crystal & case & functional & remark & desorption energy E_des of the volatile product [eV] \\
\hline
α-cristobalite SiO₂(101) surface with 4.9 NH₂ groups per nm² & etch step (*O)2Si(OH)2 + H2O(g) + H2O(g) → (*O)Si(OH)3 + *OH + H2O(g) (H2O breaking the Si-O back bond, with a second H2O as the proton's relay; once the site has reacted with 1 H2O), 1.63 nm² supercell & HSE06-D3(BJ)//r2SCAN+rVV10 & not checked against measurements; a better way to the gas may need less; the surface is metastable, as it has a lower form & 0.72 \\